amorphous phase of InGaZnO₄ (270 K/ps quench), O atom (of a hydroxyl; neighbours In at 2.16 Å (which has 6 O), In at 2.25 Å (6 O), Zn at 2.26 Å (5 O), Zn at 2.45 Å (5 O); H at 0.969 Å; 0.97 Å from the defect) at interstitial H (charge +1; as a hydroxyl; nearest metals In at 2.5 Å, Zn at 2.5 Å, Zn at 2.7 Å, Zn at 2.7 Å and In at 2.7 Å) by DFT (r2SCAN) (remark: such values missed their lab check; a learned potential made the glass) -> ¹⁷O quadrupolar coupling constant C_Q -6.01 MHz, EFG asymmetry parameter η 0.35